Simulation summary

| Compound | Symmetry | Case | Method | Mean radial shift ⟨Δr⟩ of the defect's first neighbours (negative if inward) [Å] | Largest displacement of a host atom [Å] |
|---|---|---|---|---|---|
| trigonal Y2SSeH2 | P-3m1 | neutral point defect V_Y, 24 atoms/cell | r²SCAN | -0.227 | 0.541 |
| rhombohedral Zn2InAl3O8 | R-3m | neutral point defect Zn_Al, 28 atoms/cell | r²SCAN | 0.099 | 0.109 |
| cubic Ta3Mo5 | Im-3m | neutral point defect V_Ta, 32 atoms/cell | r²SCAN | -0.054 | 0.055 |
| orthorhombic V11Mo | Immm | neutral point defect v_V (site 1 of 5), 24 atoms/cell | r²SCAN | -0.101 | 0.128 |
| rhombohedral Fe4CoGe2 | R-3m | neutral point defect V_Ge, 28 atoms/cell | r²SCAN | -0.046 | 0.219 |
| tetragonal Cs2IrFCl5 | I4mm | neutral point defect V_Cl (site 1 of 2), 36 atoms/cell | r²SCAN | 0.145 | 0.145 |
| Na2TiGeO5 | P4/nmm | neutral Ge vacancy, 36-atom cell | HSE06 | -0.265 | 0.432 |
| trigonal GeSiC | P-3m1 | neutral point defect Si_Ge, 24 atoms/cell | r²SCAN | -0.061 | 0.088 |